DFT results

[vdW-DF3-opt2] B2 RuAl (Pm-3m, No. 221), (110) plane strained biaxially by +0.75% (remark: without LO-TO splitting): highest Γ-point phonon frequency = 316 cm⁻¹
[MACE-MPA-0 (machine-learned potential)] MgIrCuAl intermetallic (F-43m, No. 216) (remark: without LO-TO splitting): highest Γ-point phonon frequency = 319 cm⁻¹
[DFT-PBEsol] Zr2BTe (P63/mmc, No. 194) (remark: without LO-TO splitting): highest Γ-point phonon frequency = 509 cm⁻¹
[GFN1-xTB (tight binding)] 1T-NbSe2 (P-3m1), +1.5% uniaxial strain along [1-100] (remark: without LO-TO splitting): highest Γ-point phonon frequency = 271 cm⁻¹
[DFT-PBEsol] Bi2Te2O7 (C2/m), +2% uniaxial strain along [100], other dimensions held (remark: without LO-TO splitting): highest Γ-point phonon frequency = 675 cm⁻¹
[DFT (r2SCAN)] LiICl2 (P63/mmc, No. 194) (remark: without LO-TO splitting): highest Γ-point phonon frequency = 298 cm⁻¹
[SevenNet-l3i5 (machine-learned potential)] Li3PTe4 (I-43m) (remark: without LO-TO splitting): highest Γ-point phonon frequency = 303 cm⁻¹
[DFT (r2SCAN)] Sr4Te3 (R-3m), +2% uniaxial strain along [11-20] (remark: without LO-TO splitting): highest Γ-point phonon frequency = 149 cm⁻¹